According to r2SCAN, Pa$_2$N$_3$H [#12] has a formation energy of -1.74 eV atom⁻¹.

According to r2SCAN, Ni7Sn2SiP2 [I4/mmm] has a formation energy of -0.34 eV atom⁻¹.

According to r2SCAN, LaAcFeN3 [P21/m] has a formation energy of -1.01 eV atom⁻¹.

At the r2SCAN level, Pb2ScInS5 [Cmc21] shows a formation energy of -1.11 eV atom⁻¹.

At the r2SCAN level, Mn6N [C2/m] shows a formation energy of -0.21 eV atom⁻¹.

At the r2SCAN level, SrMgAu$_2$Zn$_2$ [#164] shows a formation energy of -0.56 eV atom⁻¹.

At the r2SCAN level, K$_3$LaNd$_2$O$_6$ [#12] shows a formation energy of -2.84 eV atom⁻¹.

According to r2SCAN, Sr$_2$FeCuSn$_4$ [#38] has a formation energy of -0.36 eV atom⁻¹.